According to mBEEF, Hf-site Y in tetragonal ScHfZr2 (P4/mmm, tetragonal) (1/8 substitution) has a DOS within ~0.4 eV of E_F of 1.375 states/eV per atom.
According to TM, tetragonal MnCo5Al4 (P4/mmm, tetragonal) has a DOS within ~0.4 eV of E_F of 0.481 states/eV per atom, an electron spin polarization in an energy window around E_F of 41.09 % and a highest spin moment of any atom of 2.942 μB.
According to DFT-HSE06, Ni-site Ag (site 3 of 4) in trigonal Co4Ni2Cu (P3m1, trigonal) (Ag doping level: 25%) (remark: doubtful: the cell isn't fully relaxed) has a DOS within ~0.4 eV of E_F of 0.266 states/eV per atom, an electron spin polarization in an energy window around E_F of -14.73 %, a total spin moment m_s of the cell of 19.42 μB and a highest spin moment of any atom of 2.235 μB.
According to DFT-r2SCAN, a neutral S vacancy (site 2 of 3) in hexagonal TaMo3S6Se2 (P-6m2, hexagonal) (48-atom supercell) has a DOS within ~0.4 eV of E_F of 0.245 states/eV per atom.
At the DFT-r2SCAN level, a neutral Cu vacancy (site 1 of 2) in tetragonal Ti5Cu3 (P4/mmm, tetragonal) (32-atom supercell) shows a DOS within ~0.4 eV of E_F of 0.901 states/eV per atom.
At the DFT-PBEsol level, monoclinic In5GaN3PAs2 (Cm, monoclinic) shows a DOS within ~0.4 eV of E_F of 0.131 states/eV per atom and an In6N3PAs2–Ga6N3PAs2 mixing energy (P31m endmembers as reference) of -38.43 meV/atom.
According to HSE12s, orthorhombic AgCu2Al4 (Fmm2, orthorhombic) has a DOS within ~0.4 eV of E_F of 0.300 states/eV per atom.
At the r²SCAN+SOC level, tetragonal Au8Sn (I4/mmm, tetragonal) shows a DOS within ~0.4 eV of E_F of 0.319 states/eV per atom.